We ran DFT (r2SCAN) on interstitial La in amorphous Pd80Si20 (optimized from starting points in the largest free-volume pockets, avg. over sites) (remark: not checked against measurements; a learned potential made the glass; other atoms move most in some hops) and found that its transition-state solution energy for the easiest hop, relative to bulk lanthanum is -0.91 eV. We ran RPBE on r2SCAN geometries on interstitial In in amorphous Ru70Ta30 (optimized from starting points in the largest free-volume pockets, avg. over sites) (remark: not checked against measurements; a learned potential made the glass; other atoms move most in some hops) and found that its transition-state solution energy for the easiest hop, relative to bulk indium is 2.39 eV. We ran DFT (r2SCAN) on interstitial Rh in amorphous Ta2N (optimized from starting points in the largest free-volume pockets, avg. over sites) (remark: this method missed its lab check; a learned potential made the glass; other atoms move most in some hops; an estimate, as the glass settled further at some sites; single hops understate the barrier to diffusion) and found that its transition-state solution energy for the easiest hop, relative to bulk rhodium is 1.09 eV. When interstitial Mg in amorphous Ni60Nb40 (optimized from starting points in the largest free-volume pockets, avg. over sites) is calculated with DFT (r2SCAN) (remark: not checked against measurements; a learned potential made the glass; other atoms move most in some hops), the transition-state solution energy for the easiest hop, relative to bulk magnesium is 2.72 eV.